Computed values

* CsC2N5 (C2/c): r²SCAN convex hull distance ΔE_hull 246 meV per atom, cohesive energy Ec 4.93 eV per atom, mass density 2.72 g/cm³
* FeRe2O8 (C2/m): HSE06 calculated smallest valence-to-conduction band separation at the same k-point 2.27 eV, calculated E_gap with SO coupling 2.00 eV
* Fr3IrF6 (C2/m): r²SCAN formation energy from the elements -2.44 eV per atom
* Mn2Rh2O7 (Fd-3m): r2SCAN+U m(Mn) 3.96 Bohr magnetons, m(Rh) -0.63 Bohr magnetons
* La2SnTe5 (Pbam): r2SCAN+rVV10 B0 56 GPa
* Sc4IrGa3 (Pmm2): r²SCAN second-order elastic constant C11 92.6 GPa, second-order elastic constant C12 84.3 GPa, second-order elastic constant C13 66.7 GPa, second-order elastic constant C22 154 GPa, second-order elastic constant C23 60.0 GPa, second-order elastic constant C33 179 GPa
* La9In4C (I4/m): r²SCAN electron population outside the atomic regions per formula unit 0.02
* C6O3N6 (P6_3/m): HSE06 calculated smallest valence-to-conduction band separation at the same k-point 3.56 eV, calculated E_gap with SO coupling 3.55 eV
* Ba3OSe2 (C2/c): HSE06 calculated band gap 3.56 eV
* Zr2Rh4Ir2B (I4/mmm): r²SCAN modulus of elasticity in shear 124 GPa, Young's modulus (Y) 320 GPa, Poisson ratio 0.29, mass density 12.7 g/cm³, bulk modulus (K) 256 GPa, Ranganathan–Ostoja-Starzewski anisotropy index 0.05
* NaGaGeO4 (I-4): r2SCAN shifted to the HSE06 gap long-wavelength refractive index 1.63, ε∞ 2.66, 589 nm refractive index 1.65, Δn(λ → ∞) 0.016, birefringence Δn at 589 nm 0.016, V-number 45
* NbVAu (P-1): r²SCAN worst-axis resistivity scaling figure of merit ρ0 × λ 22.7 ×10⁻¹⁶ Ω m²
* Ba2Pd6GeBi (C2/m): r²SCAN interband ε2 at 3 eV 9.0, interband ε2 at 5 eV 4.9
* MgFeP (Pnma): r²SCAN maximum spin moment within an atomic sphere 2.58 Bohr magnetons, mean spin splitting ⟨ΔEs⟩ of the filled bands (topmost 1 eV) 0.086 eV, mean spin splitting ⟨ΔEs⟩ of the empty bands (lowest 1 eV) 0.069 eV, maximum current spin polarization 56 %, altermagnetic stabilisation energy, min E_other − min EAM 42 meV per magnetic atom
* LiCa2Pd3 (R-3m): r²SCAN Li–Pd nearest-neighbor distance 2.62 Å, Ca–Pd nearest-neighbor distance 3.03 Å
* CeMgRuRh (Pmmm): r²SCAN magnitude of CQ(Ru) 128 MHz, highest Ru NQR frequency 37.0 MHz, zz component of the Rh electric-field-gradient tensor in its principal axis system -8.44 ×10²¹ V/m², Rh quadrupolar asymmetry parameter ηQ 0.38
* Cs3NaCu2Cl6 (P-3m1): r2SCAN+rVV10 conduction-band effective mass 0.62 m_0
* Co2Ir (Cm): r²SCAN d ln M/d ln V 0.73, bulk modulus (K) 260 GPa
* MgCo8 (I4/mmm): r²SCAN Bader partial charge averaged over Mg sites 1.58 e, Bader partial charge averaged over Co sites -0.20 e
* Hf2TiZn6 (P6/mmm): r²SCAN Fermi-level DOS projected onto Hf 5d orbitals (per eV per Hf atom) 1.45, Fermi-level DOS projected onto Ti 3d orbitals (per eV per Ti atom) 1.57, Fermi-level DOS projected onto Zn 3d orbitals (per eV per Zn atom) 0.024
* Mg2Pt9Cu (P4/mmm): r²SCAN colour parameter L* 86, a* 1, CIE b* 4, C* (CIELAB color) 4
* CeNiSnH (Pnma): HSE06 calculated band gap 0.00 eV
* tetragonal BaSnF4: r2SCAN+rVV10 modulus of elasticity in shear 20.9 GPa, Young's modulus (Y) 52.5 GPa, Poisson ratio 0.26, mass density 5.49 g/cm³, bulk modulus (K) 32.8 GPa, Ranganathan–Ostoja-Starzewski anisotropy index 2.0 [measured: density = 5.15 g/cm³ (tetragonal, X-ray density)]
* LiY5S8 (I-4): r²SCAN V/N 20.5 A^3/atom